First-principles data

crystal, system, method, remark, result
gas-phase reaction AsH2(OiPr) → AsH + iPrOH, -, r2SCAN-D4//PBE0-D3(BJ), not checked against measurements; the products need a change of spin, one-step activation enthalpy at 298 K 194.4 kJ mol⁻¹
gas-phase reaction Ru(EtCp)(dmpd) + NH3 → Ru(dmpd)(NH2) + EtCpH, "dmpd: 2,4-dimethylpentadienyl", ωB97M-V//PBE0-D3(BJ), not checked against measurements; the saddle lies below the separated products; the barrier from the reactants' complex may be much higher, "enthalpy of activation at 298 K (one step, relative to separated reactants) 200.5 kJ mol⁻¹; ΔG‡ (298 K, 1 bar), one step, relative to separated reactants 248 kJ mol⁻¹; ΔG‡ (500 K, 1 bar), one step, relative to separated reactants 281 kJ mol⁻¹; ΔG‡ (700 K, 1 bar), one step, relative to separated reactants 314 kJ mol⁻¹"
silylation channel of the gas-phase InF3 + SiH4 reaction leading to In(SiH3)F2 + HF, -, PW6B95-D3(BJ)//ωB97X-D3(BJ), not checked against measurements, singlet TS enthalpy relative to isolated reactants (T = 298 K) 80.2 kJ mol⁻¹
gas-phase reaction AlH3(NEtMe2) + HF → AlH2F(NEtMe2) + H2, -, ωB97M(2)//PBE0-D3(BJ), not checked against measurements; the reactants first form a complex; the barrier from the reactants' complex may be much higher, "enthalpy of activation at 298 K (one step, relative to separated reactants) 2.0 kJ mol⁻¹"
the gas-phase reaction BiH2(NEtMe) → BiH + HNEtMe, -, PBE0-D3(BJ), not checked against measurements; the products need a change of spin, "one-step activation enthalpy at 298 K 126.3 kJ mol⁻¹; ΔS‡ (298 K, 1 bar), one step -3 J/(mol K)"
gas-phase reaction Ga(iPr-amd)3 + H2O → Ga(OH)(iPr-amd)2 + HiPr-amd, "iPr-amd: N,N'-diisopropylacetamidinato", ωB97M-V//PBE0-D3(BJ), not checked against measurements; the barrier from the reactants' complex may be much higher, "enthalpy of activation at 298 K (one step, relative to separated reactants) 28.0 kJ mol⁻¹; ΔG‡ (298 K, 1 bar), one step, relative to separated reactants 78 kJ mol⁻¹; ΔG‡ (500 K, 1 bar), one step, relative to separated reactants 112 kJ mol⁻¹; ΔG‡ (700 K, 1 bar), one step, relative to separated reactants 146 kJ mol⁻¹"
gas-phase reaction SnI4 + H2S → SnI3(SH) + HI, -, ωB97M-V//PBE0-D3(BJ), not checked against measurements; the barrier from the reactants' complex may be much higher, "enthalpy of activation at 298 K (one step, relative to separated reactants) 103.6 kJ mol⁻¹; ΔG‡ (298 K, 1 bar), one step, relative to separated reactants 144 kJ mol⁻¹; ΔG‡ (500 K, 1 bar), one step, relative to separated reactants 173 kJ mol⁻¹; ΔG‡ (700 K, 1 bar), one step, relative to separated reactants 200 kJ mol⁻¹"
gas-phase reaction AlH3 → AlH + H2, -, r2SCAN+rVV10//PBE0-D3(BJ), the same calculation in ωB97M-V missed its lab check on main-group barriers, "ΔH‡(298 K), single step 245.3 kJ mol⁻¹"
gas-phase reaction MoCpEt(CO)3 + NH3 → MoCp(NH2)(CO)3 + C2H6, -, r2SCAN-D4//PBE0-D3(BJ), not checked against measurements; the barrier from the reactants' complex may be much higher, "enthalpy of activation at 298 K (one step, relative to separated reactants) 206.7 kJ mol⁻¹"
gas-phase reaction ZrCl3(NEt2) → ZrHCl3 + EtN=CHMe, -, PBE0-D3(BJ), not checked against measurements; the saddle lies below the separated products, "one-step activation enthalpy at 298 K 169.4 kJ mol⁻¹; ΔS‡ (298 K, 1 bar), one step -13 J/(mol K)"
gas-phase reaction AlH3(NEtMe2) + H2O → AlH2(OH)(NEtMe2) + H2, -, PBE0-D3(BJ), not checked against measurements; the barrier from the reactants' complex may be much higher, "enthalpy of activation at 298 K (one step, relative to separated reactants) 24.1 kJ mol⁻¹; single-step activation entropy from isolated reactants at T = 298 K, p = 1 bar -156 J/(mol K)"
protolytic cleavage of a ligand from IrF6 by HN(CH3)2 yielding Ir(N(CH3)2)F5 and HF in the gas phase, -, r2SCAN-D4//ωB97X-D3(BJ), the same calculation in ωB97M-V missed its lab check on activation energies; strong spin-orbit coupling is left out, "activation enthalpy ΔH‡ at 298 K (quartet pathway, relative to isolated reactants) 53.8 kJ mol⁻¹"
gas-phase abstraction Mo(N(CH3)2)4 + H → Mo(CH3NCH2)(N(CH3)2)3 + H2, -, ωB97M-V//ωB97X-D3(BJ), "this method missed its lab check on activation energies; part of the path wasn't followed, so the barrier may be higher", ΔH‡(298 K) relative to separated reactants on the doublet surface -59.9 kJ mol⁻¹
gas-phase reaction P(OtBu)3 → P(OH)(OtBu)2 + Me2C=CH2, -, CCSD(T)//PBE0-D3(BJ), not checked against measurements, one-step activation enthalpy at 298 K 219.9 kJ mol⁻¹
gas-phase insertion SiH(N(CH3)2)3 + SiH2 → CH3N(CH3)Si(N(CH3)2)(SiH3)N(CH3)CH3, -, PBE0-D3(BJ)//ωB97X-D3(BJ), the same calculation in ωB97M-V missed its lab check on activation energies, singlet TS enthalpy relative to isolated reactants (T = 298 K) -93.8 kJ mol⁻¹
the gas-phase addition MoOCl4 + HCl → Mo(OH)Cl5, -, PBE0-D3(BJ)//ωB97X-D3(BJ), not checked against measurements, singlet TS enthalpy relative to isolated reactants (T = 298 K) 95.2 kJ mol⁻¹
the gas-phase reaction Zr(OtBu)4 → Zr(OH)(OtBu)3 + Me2C=CH2, -, ωB97M(2)//PBE0-D3(BJ), not checked against measurements, one-step activation enthalpy at 298 K 252.7 kJ mol⁻¹
gas-phase reaction SiH3(NHtBu) → SiH2 + tBuNH2, -, ωB97M-V//PBE0-D3(BJ), not checked against measurements, "one-step activation enthalpy at 298 K 286.4 kJ mol⁻¹; G_TS − G_reactants at 298 K and 1 bar, single step 287 kJ mol⁻¹; G_TS − G_reactants at 500 K and 1 bar, single step 288 kJ mol⁻¹; G_TS − G_reactants at 700 K and 1 bar, single step 288 kJ mol⁻¹"
gas-phase abstraction reaction of H atoms with WOF4 to give WOF3 and HF, -, PW6B95-D3(BJ)//ωB97X-D3(BJ), the same calculation in ωB97M-V missed its lab check on activation energies; strong spin-orbit coupling is left out, ΔH‡(298 K) relative to separated reactants on the doublet surface 61.1 kJ mol⁻¹
gas-phase reaction Hf(tBu)Cl3 → HfHCl3 + Me2C=CH2, -, CCSD(T)//PBE0-D3(BJ), not checked against measurements, one-step activation enthalpy at 298 K 132.1 kJ mol⁻¹
gas-phase protolysis Pt(MeCp)(CH3)3 + CH3OH → Pt(CH3O)(MeCp)(CH3)2 + CH4, -, PBE0-D3(BJ)//ωB97X-D3(BJ), the same calculation in ωB97M-V missed its lab check on activation energies, singlet TS enthalpy relative to isolated reactants (T = 298 K) 163.8 kJ mol⁻¹
the gas-phase reaction SiMe(NMe2)3 + NH3 → SiMe(NH2)(NMe2)2 + HNMe2, -, CCSD(T)//PBE0-D3(BJ), not checked against measurements; the barrier from the reactants' complex may be much higher, "enthalpy of activation at 298 K (one step, relative to separated reactants) 150.3 kJ mol⁻¹"
gas-phase reaction MoF4 + H2 → MoHF3 + HF, -, r2SCAN-D4//PBE0-D3(BJ), not checked against measurements; oxidative addition wasn't searched, "enthalpy of activation at 298 K (one step, relative to separated reactants) 112.7 kJ mol⁻¹"
WF6 + Si2H6 → WHF5 + SiH3SiH2F (gas-phase ligand exchange), -, PBE0-D3(BJ)//ωB97X-D3(BJ), not checked against measurements, singlet TS enthalpy relative to isolated reactants (T = 298 K) 109.1 kJ mol⁻¹
the gas-phase ligand exchange HfCl4 + SiH3N(CH3)2 → Hf(N(CH3)2)Cl3 + SiH3Cl, -, PBE0-D3(BJ)//ωB97X-D3(BJ), not checked against measurements; the saddle lies below the separated products, singlet TS enthalpy relative to isolated reactants (T = 298 K) 20.2 kJ mol⁻¹
gas-phase reaction TiCl4 + H2 → TiHCl3 + HCl, -, PBE0-D3(BJ), not checked against measurements; the saddle lies below the separated products, "enthalpy of activation at 298 K (one step, relative to separated reactants) 162.6 kJ mol⁻¹; single-step activation entropy from isolated reactants at T = 298 K, p = 1 bar -95 J/(mol K)"
gas-phase reaction CH3CH2OH + SiH(OSiH3)3 → H2 + Si(OSiH3)3(OCH2CH3), second reactant: a molecular model of a hydride; surface modeled: silica, PW6B95-D3(BJ)//ωB97X-D3(BJ), not checked against measurements, singlet TS enthalpy relative to isolated reactants (T = 298 K) 106.7 kJ mol⁻¹
the gas-phase reaction WF4 + H2 → WHF3 + HF, -, CCSD(T)//PBE0-D3(BJ), not checked against measurements; the products need a change of spin; oxidative addition wasn't searched, "enthalpy of activation at 298 K (one step, relative to separated reactants) 143.2 kJ mol⁻¹"
gas-phase reaction Lu(NEt2)3 → LuH(NEt2)2 + EtN=CHMe, -, ωB97M(2)//PBE0-D3(BJ), not checked against measurements; the saddle lies below the separated products, one-step activation enthalpy at 298 K 84.2 kJ mol⁻¹
gas-phase reaction CrO2Cl2 + H2O → CrO2Cl(OH) + HCl, -, r2SCAN-D4//PBE0-D3(BJ), not checked against measurements; the barrier from the reactants' complex may be much higher, "enthalpy of activation at 298 K (one step, relative to separated reactants) 63.6 kJ mol⁻¹"
gas-phase reaction Mo(cyclo[CH2CHCHCHCHCHCH])(CO)2 + HOSiH2OSiH2OH → MoH(cyclo[CH2CHCHCHCHCHCH])(OSiH2OSiH2OH)(CO)2, second reactant: a molecular model of a pair of neighbouring silanols; surface modeled: silica, PW6B95-D3(BJ)//ωB97X-D3(BJ), "not checked against measurements; a proton relay through the neighboring OH wasn't searched, and can be far lower", singlet TS enthalpy relative to isolated reactants (T = 298 K) -10.1 kJ mol⁻¹
abstraction RhCl3(g) + SiH3(g) → RhCl2(g) + SiH3Cl(g), -, CCSD(T)//ωB97X-D3(BJ), "the same calculation in ωB97M-V missed its lab check on activation energies; a ground state's spin is unsure; a large T1 diagnostic; its basis overbinds saddles with such heavy atoms, so the barrier is probably too low", ΔH‡(298 K) relative to separated reactants on the doublet surface -232.1 kJ mol⁻¹